At the evGW0@r²SCAN level, Mg2CaS3 (Immm, No. 71) shows a calculated band gap of 4.99 eV.

According to r²SCAN, BiAgSe (Pnma, No. 62) has a calculated band gap of 0.00 eV.

At the HSE12 level, PdFe3P (Pm-3m, No. 221) shows a calculated band gap of 0.00 eV.

According to HSE, ordered Ti0.5Zr0.5MoSi (I4mm, No. 107) (constrained to the TiZrTa2Si2 lattice) has a calculated band gap of 0.00 eV.